Simulation summary

[B2GP-PLYP-D3(BJ)//ωB97X-D3(BJ)] gas-phase dissociation GeMe3(NCO) → GeMe3 + NCO (remark: not checked against measurements): bond dissociation energy at 0 K = 4.69 eV
[PBE0-D3(BJ)//ωB97X-D3(BJ)] splitting of a free MgCl(NCO) molecule into neutral Mg(NCO) and Cl fragments (remark: not checked against measurements): bond dissociation energy at 0 K = 4.62 eV
[r²SCAN-D4//ωB97X-D3(BJ)] gas-phase dissociation SiCl2(py) → SiCl2 + pyridine, py: pyridine (remark: not checked against measurements): bond dissociation energy at 0 K = 1.08 eV
[r²SCAN-D4//ωB97X-D3(BJ)] splitting of a free SiH2F2 molecule into neutral SiH2F and F fragments (remark: not checked against measurements): bond dissociation energy at 0 K = 6.64 eV
[CCSD(T)//ωB97X-D3(BJ)] the gas-phase dissociation BMe2(O2CH) → BMe2 + O2CH (remark: not checked against measurements): bond dissociation energy at 0 K = 5.82 eV
[CCSD(T)//ωB97X-D3(BJ)] splitting of a free CF3CH2I molecule into neutral CF3CH2 and I fragments, parent molecule: 1,1,1-trifluoro-2-iodoethane (remark: not checked against measurements): bond dissociation energy at 0 K = 2.29 eV
[r²SCAN-D4//ωB97X-D3(BJ)] gas-phase dissociation Ru(allyl)Br(CO)2 → RuBr(CO)2 + allyl (remark: not checked against measurements): bond dissociation energy at 0 K = 2.20 eV
[r²SCAN-D4//ωB97X-D3(BJ)] gas-phase dissociation ZnCl2(py) → ZnCl2 + pyridine, py: pyridine (remark: not checked against measurements): bond dissociation energy at 0 K = 1.13 eV